Calculations on adsorbed Rh(C2H4)2(acac) on rhodium (211) carrying 7.9 NH/nm² (1.78 nm² cell, acac: acetylacetonate) with optB88-vdW//rev-vdW-DF2 (remark: the same calculation in rev-vdW-DF2 missed its lab check on clean surfaces) yield a chemisorption or physisorption energy (negative if bound) of -1.45 eV. Calculations on NH3* on Ru(0001) bearing 3.1 pre-adsorbed N,N′-dimethylacetamidinate (Me-amd) ligands per nm² (1.59 nm² cell, Me-amd: N,N'-dimethylacetamidinate) with RPBE//rev-vdW-DF2 (remark: the same calculation in rev-vdW-DF2 missed its lab check on clean surfaces) yield a chemisorption or physisorption energy (negative if bound) of 0.43 eV. Calculations on InMe3 adsorbed on fluorinated α-Al2O3(0001), with 5.1 terminal F and 5.1 bridging F per nm² (coverage 0.73 per nm², intact) with HSE06-D3//r2SCAN+rVV10 (remark: not checked against measurements; partly dissociated, with a bond stretched by over 18%; at best metastable, as a reacted form is lower in r2SCAN+rVV10; a bond of the surface opens) yield an E_slab+ads − E_slab − E_ads,free of -1.42 eV. Calculations on CH3CH2I adsorbed on Ir(111) precovered with 7.8 CO per nm² (1.03 nm² cell) with optB88-vdW//rev-vdW-DF2 (remark: the same calculation in rev-vdW-DF2 missed its lab check on clean surfaces; the layer rearranges into a higher form than its reference, and a lower one may exist) yield a chemisorption or physisorption energy (negative if bound) of -0.83 eV and an adsorption energy difference from the bare surface (positive if weaker) of 0.30 eV. Calculations on AlCl3 adsorbed on Al-terminated θ-CuAl2(001) precovered with 3.8 (Cp) per nm² (1.83 nm² cell) with optB88-vdW//rev-vdW-DF2 (remark: the same calculation in rev-vdW-DF2 missed its lab check on clean surfaces; the surface itself rearranges; the search may have missed a lower arrangement of the layer) yield a chemisorption or physisorption energy (negative if bound) of -1.40 eV. With RPBE//rev-vdW-DF2, we obtain for SiH3CH3 on NiSi(111) (Ni/Si termination) precovered by 1-dimethylamino-2-propoxide at 1.9 per nm² (1.54 nm² cell, dmap: 1-dimethylamino-2-propoxide) (remark: the same calculation in rev-vdW-DF2 missed its lab check on clean surfaces; an adsorbed state may be short-lived; the layer has a lower arrangement that the search missed) a chemisorption or physisorption energy (negative if bound) of 0.27 eV. With HSE06-D3//r2SCAN+rVV10, we obtain for the C2H4/Si0.5Ge0.5(100) adsorption system, clean p(2×2) substrate with buckled dimers (coverage 0.82 per nm², intact) (remark: the same calculation in r2SCAN+rVV10 missed its lab check; one random arrangement of the alloy) an E_slab+ads − E_slab − E_ads,free of -1.83 eV. Calculations on AlEt3 adsorbed on fluorinated bixbyite In2O3(111), with 3.4 bridging F per nm² (coverage 0.56 per nm², intact) with RPBE-D3//r2SCAN+rVV10 (remark: not checked against measurements; counts from the monomer, though the vapour can be largely dimers; at best metastable, as a reacted form is lower in r2SCAN+rVV10) yield an E_slab+ads − E_slab − E_ads,free of -1.63 eV. Calculations on WCl5 adsorbed on bare monoclinic HfO2(001) (coverage 0.95 per nm², intact) with rev-vdW-DF2//r2SCAN+rVV10 (remark: not checked against measurements; the surface is metastable, as it has a lower form; at best metastable, as a reacted form is lower in r2SCAN+rVV10) yield an E_slab+ads − E_slab − E_ads,free of -3.19 eV. Calculations on CH3CH(CH3)OH adsorbed on Mo(110) precovered with 1.1 PhMe per nm² (1.75 nm² cell) with optB88-vdW//rev-vdW-DF2 (remark: the same calculation in rev-vdW-DF2 missed its lab check on clean surfaces) yield a chemisorption or physisorption energy (negative if bound) of -0.99 eV. With r2SCAN+rVV10//rev-vdW-DF2, we obtain for AlI3 adsorbed on Al/Co-terminated CoAl(110) precovered with 6.6 Cl per nm² (0.91 nm² cell) (remark: the same calculation in rev-vdW-DF2 missed its lab check on clean surfaces; the energy of spin polarization is rev-vdW-DF2's; the layer rearranges into a higher form than its reference, and a lower one may exist; the slab's lower magnetic state isn't used) a chemisorption or physisorption energy (negative if bound) of -1.71 eV. With RPBE-D3//r2SCAN+rVV10, we obtain for MgCp2 adsorbed on Si(100)-(2×1), with one F on each dimer atom (coverage 0.85 per nm², intact) (remark: not checked against measurements) an E_slab+ads − E_slab − E_ads,free of -0.29 eV. With RPBE//rev-vdW-DF2, we obtain for Si3H8 adsorbed on Si-terminated tetragonal WSi2(112) precovered with 4.0 N(CH3)2 per nm² (1.24 nm² cell) (remark: the same calculation in rev-vdW-DF2 missed its lab check on clean surfaces) a chemisorption or physisorption energy (negative if bound) of 0.26 eV and an adsorption energy difference from the bare surface (positive if weaker) of -0.02 eV. With r2SCAN+rVV10//rev-vdW-DF2, we obtain for Si2Cl6 adsorbed on Co/Si-terminated CoSi(100) precovered with 1.9 (Cp) per nm² (1.56 nm² cell) (remark: the same calculation in rev-vdW-DF2 missed its lab check on clean surfaces; the slab's lower magnetic state isn't used) a chemisorption or physisorption energy (negative if bound) of -1.98 eV. With optB88-vdW//rev-vdW-DF2, we obtain for SiI2 on Si-precovered (11.8 nm⁻²), Si-terminated Mo3Si(110) (1.35 nm² cell) (remark: the same calculation in rev-vdW-DF2 missed its lab check on clean surfaces; the surface itself rearranges; an adsorbed state may be short-lived) a chemisorption or physisorption energy (negative if bound) of -2.33 eV and an adsorption energy difference from the bare surface (positive if weaker) of 0.56 eV. Calculations on adsorbed SiCl4 on the silicon-terminated (111) surface of NiSi2 already bearing 5.2 CH2CHCH2 per square nanometer (1.15 nm² cell) with rev-vdW-DF2 (remark: this method missed its lab check on clean surfaces; the surface itself rearranges; the layer has a lower arrangement that the search missed; the search may have missed a lower arrangement of the layer) yield a chemisorption or physisorption energy (negative if bound) of -0.46 eV and an adsorption energy difference from the bare surface (positive if weaker) of -0.06 eV. With HSE06-D3//r2SCAN+rVV10, we obtain for W(NtBu)2(NMe2)2 adsorbed on bare β-Si3N4(0001) (coverage 0.67 per nm², intact) (remark: not checked against measurements; partly dissociated, with a bond stretched by over 18%; the surface is metastable, as it has a lower form) an E_slab+ads − E_slab − E_ads,free of -5.99 eV. Calculations on CH3 adsorbed on (110)-oriented, Al/Rh-terminated RhAl after prior adsorption of 5.9 Al(CH3) per nm² (1.01 nm² cell) with RPBE//rev-vdW-DF2 (remark: the same calculation in rev-vdW-DF2 missed its lab check on clean surfaces; the layer rearranges into a higher form than its reference, and a lower one may exist) yield a chemisorption or physisorption energy (negative if bound) of -0.41 eV and an adsorption energy difference from the bare surface (positive if weaker) of 0.94 eV. With ωB97M-V//r2SCAN+rVV10, we obtain for HfI4 adsorbed on bare monoclinic ZrO2(-111) (coverage 0.75 per nm², intact) (remark: not checked against measurements) an E_slab+ads − E_slab − E_ads,free of -4.27 eV. Calculations on HNMe2 adsorbed on α-cristobalite SiO2(101) with 4.9 Si-H per nm² (coverage 0.61 per nm², intact) with rev-vdW-DF2//r2SCAN+rVV10 (remark: not checked against measurements) yield an E_slab+ads − E_slab − E_ads,free of -0.37 eV. Calculations on W(CO)6 adsorbed on a free monolayer of MoS2, with one top S in 16 missing (coverage 0.72 per nm², intact) with r2SCAN+rVV10 (remark: not checked against measurements; at best metastable, as a reacted form is lower in r2SCAN+rVV10) yield an E_slab+ads − E_slab − E_ads,free of -0.47 eV. With optB88-vdW//rev-vdW-DF2, we obtain for CO on the (001) face of Al/Cu-terminated η2-CuAl in the b < c < a setting (remark: the same calculation in rev-vdW-DF2 missed its lab check) a chemisorption or physisorption energy (negative if bound) of -0.80 eV and a formation energy relative to CH4(g), H2O(g) and H2(g) of 1.83 eV. With RPBE-D3//r2SCAN+rVV10, we obtain for ZnEt2 adsorbed on GaN(10-10), with one OH on each top Ga and one H on each top N (coverage 1.01 per nm², intact) (remark: not checked against measurements) an E_slab+ads − E_slab − E_ads,free of -0.78 eV. With RPBE//rev-vdW-DF2, we obtain for TaCl5 adsorbed on Si-terminated TaSi2(10-12) precovered with 13.8 H per nm² (1.53 nm² cell) (remark: the same calculation in rev-vdW-DF2 missed its lab check on clean surfaces) a chemisorption or physisorption energy (negative if bound) of 0.15 eV.